{"compound": "BiIr2SbSe2", "space_group": "P2_1, monoclinic", "method": "r²SCAN", "crystallographic density D_x [g cm⁻³]": 11.66, "signed distance to the hull of all other phases (positive above) [meV/atom]": 5, "cohesive energy [eV per atom]": 4.44}
{"compound": "Ba2PrAsS2", "space_group": "I4/mmm, tetragonal", "method": "r2SCAN+rVV10", "crystallographic density D_x [g cm⁻³]": 4.98, "signed distance to the hull of all other phases (positive above) [meV/atom]": 71}
{"compound": "Re8CuAl5", "space_group": "P4/mmm, tetragonal", "method": "r²SCAN", "crystallographic density D_x [g cm⁻³]": 14.26, "signed distance to the hull of all other phases (positive above) [meV/atom]": 10, "cohesive energy [eV per atom]": 6.17, "electronic DOS g(E_F) [per eV per atom]": 0.41}
{"compound": "AlVO4", "space_group": "C222_1, orthorhombic", "method": "r2SCAN+U", "crystallographic density D_x [g cm⁻³]": 1.94, "signed distance to the hull of all other phases (positive above) [meV/atom]": 40}
{"compound": "cubic perovskite BaSiO3", "method": "r²SCAN", "crystallographic density D_x [g cm⁻³]": 6.51, "signed distance to the hull of all other phases (positive above) [meV/atom]": 522, "cohesive energy [eV per atom]": 5.77, "experimental value": "BaSiO3 (orthorhombic, P212121): density 4.399 g/cm³ (298 K)"}
{"compound": "spinel ZnIn2O4", "space_group": "Fd-3m", "method": "r²SCAN", "crystallographic density D_x [g cm⁻³]": 6.71, "signed distance to the hull of all other phases (positive above) [meV/atom]": 33, "cohesive energy [eV per atom]": 4.28}
{"compound": "IrCuSb", "space_group": "P6_3/mmc, hexagonal", "method": "r2SCAN+rVV10", "crystallographic density D_x [g cm⁻³]": 12.94, "cohesive energy [eV per atom]": 4.65, "electronic DOS g(E_F) [per eV per atom]": 0.47}
{"compound": "MgGe4Te2", "space_group": "R-3m", "method": "HSE06+D3", "crystallographic density D_x [g cm⁻³]": 5.35, "signed distance to the hull of all other phases (positive above) [meV/atom]": 75}
{"compound": "FeSO4", "space_group": "Pnma, orthorhombic", "method": "r2SCAN+U", "crystallographic density D_x [g cm⁻³]": 3.53, "signed distance to the hull of all other phases (positive above) [meV/atom]": -63, "experimental value": "FeSO4 (phase not stated): density 3.65 g/cm³"}
{"compound": "KZnAs", "space_group": "P-6m2", "method": "r2SCAN+rVV10", "crystallographic density D_x [g cm⁻³]": 3.84, "signed distance to the hull of all other phases (positive above) [meV/atom]": 10, "cohesive energy [eV per atom]": 2.47}
{"compound": "Cu3Ta7O19", "space_group": "P-1, triclinic", "method": "r2SCAN+U", "crystallographic density D_x [g cm⁻³]": 8.51, "signed distance to the hull of all other phases (positive above) [meV/atom]": 15}
{"compound": "Pr2TaNbO8", "space_group": "C2", "method": "HSE06", "crystallographic density D_x [g cm⁻³]": 6.99, "signed distance to the hull of all other phases (positive above) [meV/atom]": 3}
{"compound": "CaMg6Zn3", "space_group": "P6_3mc, hexagonal", "method": "r²SCAN", "crystallographic density D_x [g cm⁻³]": 2.87, "signed distance to the hull of all other phases (positive above) [meV/atom]": 117, "cohesive energy [eV per atom]": 1.69, "electronic DOS g(E_F) [per eV per atom]": 0.45}
{"compound": "Li13Mg3Pd5Ge5Te3", "space_group": "R3m, rhombohedral", "method": "PBEsol", "crystallographic density D_x [g cm⁻³]": 4.98, "signed distance to the hull of all other phases (positive above) [meV/atom]": 33, "electronic DOS g(E_F) [per eV per atom]": 0.24}
{"compound": "Cu2O3", "space_group": "Fdd2, orthorhombic", "method": "r²SCAN", "crystallographic density D_x [g cm⁻³]": 5.93, "signed distance to the hull of all other phases (positive above) [meV/atom]": 73, "cohesive energy [eV per atom]": 3.81}
{"compound": "Nb12SnGe3", "space_group": "Fm-3, cubic", "method": "r²SCAN", "crystallographic density D_x [g cm⁻³]": 8.63, "signed distance to the hull of all other phases (positive above) [meV/atom]": 39, "cohesive energy [eV per atom]": 6.06, "electronic DOS g(E_F) [per eV per atom]": 1.35}